Calculated properties

When Au₃HfTe₄ in P4̄3m, cubic is calculated with r2SCAN+rVV10, the principal component of the electric field gradient at the gold site is -8.77 ×10²¹ V/m², the Au-site field-gradient asymmetry parameter is 0.00, the magnitude of the Au quadrupole coupling constant is 116 MHz and the position of the highest-frequency peak in the gold NQR spectrum is 58.0 MHz.

When SbAs in R3m is calculated with OFR2, the formation enthalpy is 0.0 eV per atom.

We ran r2SCAN+rVV10 and r2SCAN on ZnGa₂TeSe₃ in P1, triclinic and found that its polaron mass for holes is 0.46 m0.

When electrons in Ta3S2 in Aem2 is calculated with r2SCAN + spin-orbit coupling (remark: The undoped crystal's own electrons and holes change the coefficient by 10 μV/K or more up to 10²⁰ per cm³ at 300 K, up to 10²⁰ at 600 K and up to 10²¹ at 900 K, and the second set's often at heavier doping and lower temperature too. Those values, of which some even have their sign reversed, hang on the overlap, and on giving electrons and holes the same relaxation time. r2SCAN can close a real gap), the S at carrier concentration 1e+20 cm⁻³ and T = 900 K is -3 μV/K.

When the 193Ir Mössbauer effect in Y₂IrAuGa₄ in Amm2, orthorhombic is calculated with r²SCAN, the quadrupole splitting ΔEQ of Ir is 1.91 mm/s, the principal component of the electric field gradient at the iridium site is 12.1 ×10²¹ V/m² and the Ir-site field-gradient asymmetry parameter is 0.34.

When Co₄Ni₂Rh₃ in C2/m, monoclinic is calculated with r2SCAN + spin-orbit coupling, the magnetic anisotropy constant K is 0.31 MJ/m³, the magneto-crystalline anisotropy energy E_MCA is 0.035 meV per magnetic atom, the μ₀H_a is 0.60 T, the magnetic hardness parameter κ is 0.48 and the upper bound on (BH)_max is 334 kJ/m³.

When CaFeZnP in P4/nmm, tetragonal is calculated with r2SCAN + spin-orbit coupling, the orbital moment μL of Fe with magnetisation parallel to [1 1̄ 0] is 0.055 μB and the m_orb(Fe) for M ∥ c is 0.047 μB.

When KLaGeSe₄ in P2₁, monoclinic is calculated with r2SCAN+rVV10 and r2SCAN, the polaron mass for holes is 1.3 m0.

We ran r2SCAN with HSE06 band edges on the point defect N_O in lanthanum oxyselenide in P3̄m1, trigonal (in the growth that favours it most) and found that its formation energy at the VBM for charge state 0 is 1.32 eV.

When the 197Au Mössbauer effect in UAuSn in P6₃/mmc, hexagonal is calculated with r²SCAN, the quadrupole splitting ΔEQ of Au is 2.16 mm/s, the principal component of the electric field gradient at the gold site is 20.3 ×10²¹ V/m² and the Au-site field-gradient asymmetry parameter is 0.06.

We ran r²SCAN on AgAu₅Al₄ in Immm, orthorhombic and found that its Ag-site field-gradient asymmetry parameter is 0.48.

When the point defect Scᵢ in KScO₂ in R3̄m, rhombohedral (in the growth that favours it most) is calculated with r2SCAN with HSE06 band edges (remark: further charges may be stable), the formation energy at the VBM for charge state +3 is -4.72 eV, the formation energy at the VBM for charge state +2 is -0.48 eV and the formation energy at the VBM for charge state +1 is 3.17 eV.